DFT results

Crystal & Symmetry & System & Functional & Remark & Result \\
\hline
monoclinic ZrO2(-111) hydroxylated to 4.5 bridged OH groups/nm² & - & surface Zr atom (bonded to 6 O, and to O of the adsorbate; 1.2 Å below the adsorbate-free surface's top heavy atom) beside intact adsorbed AlMe2(OiPr), coverage 0.75 per nm² & r²SCAN on r²SCAN+rVV10 geometries & a bond of the surface opens & Bader charge of Zr (ground state) 2.69 e; Bader charge of Zr (with the core hole, counting its charge) 2.72 e \\
hexagonal molybdenum phosphide & P-6m2 & substitutional Zr impurity at the Mo site (ZrMo) & r2SCAN meta-GGA & - & Bader charge of Zr 1.58 e; magnetic moment of Zr 0 μB; relaxation volume 7.5 Å³; shortest Zr-P distance 2.54 Å; shortest Zr-Mo distance 3.20 Å \\
F-covered α-cristobalite SiO2(101) (F coverage = 4.9 nm⁻²) & - & Zr atom (bonded to 4 N, and to F of the surface) of intact adsorbed Zr(NMe2)4, coverage 0.61 per nm² & r²SCAN on r²SCAN+rVV10 geometries & at best metastable, as a reacted form is lower & Bader charge of Zr (ground state) 2.37 e; Bader charge of Zr (with the core hole, counting its charge) 2.28 e; adsorbate's gain of Bader electrons with the core hole (which overstates the charge transfer) 0.10 \\